Compound, Symmetry, Theory, (ρλ)_max (worst transport axis) [×10⁻¹⁶ Ω m²]
Zr5Rh3, No. 193, r2SCAN meta-GGA, 26.3
PbCl3F4, P-1, r²SCAN+rVV10, 606
ZnGa11, P6/mmm, r2SCAN meta-GGA, 7.50
PtAl4Ge, P4/mmm, r2SCAN meta-GGA, 28.6